- Al5P2As3 [R3m]: DFT-PBEsol hole mass (harmonic mean over directions) 0.302 m_e
- NbPb<sub>2</sub>ScO<sub>6</sub> [Amm2]: DFT-PBE hole mass (harmonic mean over directions) 0.640 m_e
- ZnCdMgO<sub>3</sub> [Cm], (001)-plane biaxial strain: +0.5%: DFT-r2SCAN (remark: doubtful) hole mass (harmonic mean over directions) 0.839 m_e
- orthorhombic silicon disulfide, (001)-plane biaxial strain: +1.6%: PBE+D3(BJ) hole mass (harmonic mean over directions) 1.652 m_e, energy relative to the unstrained cell 0.915 meV/atom, mean in-plane stress, positive in tension 0.361 GPa
- 4H-silicon carbide, (0001)-plane biaxial strain: +1.5%: PBEsol+D3 hole mass (harmonic mean over directions) 0.526 m_e, energy relative to the unstrained cell 8.436 meV/atom, mean in-plane stress, positive in tension 8.529 GPa; vs expt.: unstrained SiC (4H, P63mc): hole mass 1 m_e (density-of-states)
- Hf<sub>4</sub>SSe<sub>7</sub> [Cm], (100) biaxial strain, ε<sub>∥</sub> = +2.4%, ε<sub>⊥</sub> = 0: LAK hole mass (harmonic mean over directions) 0.504 m_e
- ZnCdS<sub>2</sub> [P-4m2], at 4.5 GPa: DFT-r2SCAN hole mass (harmonic mean over directions) 0.379 m_e
- LiZnP [F-43m], +1% biaxial strain in the (001) plane: DFT-PBEsol hole mass (harmonic mean over directions) 0.213 m_e, energy relative to the unstrained cell 1.297 meV/atom, mean in-plane stress, positive in tension 1.471 GPa
- SnSiO<sub>4</sub> [C2], at 4 GPa: DFT-r2SCAN (remark: doubtful) hole mass (harmonic mean over directions) 3.719 m_e
- cubic LaAlO3 [Pm-3m], +3.38% shear strain between [001] and [110]: DFT-PBE (remark: doubtful) hole mass (harmonic mean over directions) 0.956 m_e
- HfGeO<sub>4</sub> (hafnium germanate) [Pmmn]: DFT (LDA) (remark: doubtful) hole mass (harmonic mean over directions) 3.312 m_e
- Sc<sub>2</sub>AsPO<sub>8</sub> [I-4m2], under uniaxial strain of +3% in the [100] direction: DFT-PBE hole mass (harmonic mean over directions) 3.129 m_e, energy relative to the unstrained cell 5.319 meV/atom, uniaxial stress, positive in tension 4.876 GPa
- Ge<sub>4</sub>SSe<sub>2</sub>Te [Pm], under uniaxial strain of +0.5% in the [010] direction: DFT (LDA) hole mass (harmonic mean over directions) 0.534 m_e
- MgZnO2 [P3m1], -1% biaxial strain in the (10-10) plane: DFT-r2SCAN hole mass (harmonic mean over directions) 1.308 m_e, energy relative to the unstrained cell 2.156 meV/atom, mean in-plane stress, positive in tension -3.706 GPa
- CdHg2Te3 [C2], -0.75% uniaxial strain along [100]: PBE+D4 hole mass (harmonic mean over directions) 0.530 m_e
- InGa4AlAs6 [R3], on the lattice of InGa4AlP6: DFT-PBEsol hole mass (harmonic mean over directions) 0.186 m_e
- CsRb<sub>3</sub>Cl<sub>3</sub>I [Pm-3m]: DFT-PBE hole mass (harmonic mean over directions) 1.473 m_e
- SnSi<sub>4</sub>C<sub>5</sub> [Cm], under uniaxial strain of -0.5% in the [010] direction: GFN1-xTB (tight binding) (remark: doubtful) hole mass (harmonic mean over directions) 0.917 m_e
- CsPbBr2I [Amm2]: PBE+D3 hole mass (harmonic mean over directions) 0.134 m_e
- GaInP<sub>2</sub> [P3m1]: optB88-vdW hole mass (harmonic mean over directions) 0.172 m_e
- SnMg<sub>2</sub>Se<sub>3</sub> [Immm]: PBE+D3(BJ) hole mass (harmonic mean over directions) 0.208 m_e
- P<sub>4</sub>S<sub>5</sub> (tetraphosphorus pentasulfide) [P2<sub>1</sub>/m], +3.6% shear, axes [100] and [010]: r2SCAN+D3(BJ) (remark: doubtful) hole mass (harmonic mean over directions) 1.440 m_e
- InScN<sub>2</sub> [R-3m]: DFT-PBE hole mass (harmonic mean over directions) 0.420 m_e
- ZrTiO<sub>4</sub> [Cmmm], using the HfZrO<sub>4</sub> cell parameters: DFT (LDA) hole mass (harmonic mean over directions) 2.074 m_e